Calculated properties

compound  space group  theory  modulus of rigidity (G) [GPa]  Young's modulus [GPa]  experimental value
half-Heusler PdYSb  -  r2SCAN  48  123  -
SrLaAlO₄ (strontium lanthanum aluminate)  I4mm, #107  r2SCAN  90  228  -
titanium silicon carbide MAX phase  -  r2SCAN  149  356  shear modulus = 133 GPa, Young's modulus = 340 GPa (298 K)
RhMn₃H  Ama2, #40  r2SCAN  59  151  -
Sn₂BaSb₂  P6₃/mmc, #194  r2SCAN+rVV10  25  62  -
MnW₈Ti  R3̄m, #166  r2SCAN  116  303  -
ZnSnSb₂ (zinc tin antimonide)  F4̄3m, #216  r2SCAN+rVV10  23  59  -
Ga₂Fe₃Mn₄  P1̄, #2  r2SCAN  44  116  -
Ti₂LiNaH₂F₁₂  P1, #1  r2SCAN  13  30  -
IrSc₂Ni₃Ba₆O₁₈  R3̄m, #166  r2SCAN+U  73  185  -
Nb2V4InSn  Amm2  r2SCAN  75  189  -
Ir₆NbTa  P4/mmm, #123  r2SCAN  225  556  -